According to r2SCAN+rVV10, the (103) surface of La2O2Te in I4/mmm has an E<sub>surf</sub> of 0.84 J/m². At the r²SCAN level, a (11-22)-oriented surface of trigonal AcGaGe in P3m1 shows an E<sub>surf</sub> of 0.86 J/m².